| crystal | symmetry | case | method | remark | surface energy [J/m2] |
|---|---|---|---|---|---|
| (110) RhCoZnSn surface | F-43m | film 6.4 angstroms in thickness | HSE | doubtful: it includes the strain energy of another functional's geometry | 1.12 |
| (100) KHBr<sub>2</sub> surface | I4/mcm | film 10.9 angstroms in thickness | LDA | doubtful: it includes the strain energy of another functional's geometry | 0.19 |
| MgPt8 | I4/mmm | (110) surface, 11.7 Å film | HSE | doubtful: it includes the strain energy of another functional's geometry | 1.94 |
| (100) YAgS<sub>2</sub> surface | P2/m | film 13.0 angstroms in thickness | r²SCAN | - | 0.40 |